First-principles data

At the RPBE + Boltzmann transport level, lutetium palladium silicide (LuPd₂Si₂) (space group I4/mmm) (remark: the same calculation in r2SCAN missed its lab check) shows a phonon-limited electrical resistivity along a at 673 K of 57.2 μΩ·cm, a ρ_c(673 K), phonon-limited of 25.0 μΩ·cm and a ρ_ph,avg at 673 K (average over directions) of 40.0 μΩ·cm.
According to RPBE + Boltzmann transport, LaPt intermetallic (space group Cmcm) (remark: the same calculation in r2SCAN missed its lab check) has a phonon-limited electrical resistivity along a at 673 K of 41.9 μΩ·cm, a phonon-limited electrical resistivity along b at 673 K of 54.7 μΩ·cm, a ρ_c(673 K), phonon-limited of 30.3 μΩ·cm and a ρ_ph,avg at 673 K (average over directions) of 39.9 μΩ·cm.